- Si1 Te4 Y5 [C2/m]: r2SCAN+rVV10 calculated E_g 0.00 eV
- Mg1 O5 Sn2 [Cmcm]: hybrid DFT (HSE06) mean atomic volume 12.9 Å³ per atom
- C3 Ca1 O6 Ti6 [P-31m]: DFT (r2SCAN) magnetic moment per atom 0.00 μB per atom
- D022 TaPt₃ [I4/mmm]: DFT (r2SCAN) weighted surface energy of the Wulff shape 2.16 J m-2, flatness of the equilibrium crystal habit 1.14, Wulff shape elongation 1, sphericity of the Wulff shape 0.92, ΔE_f (5 nm particle) -0.484 eV per atom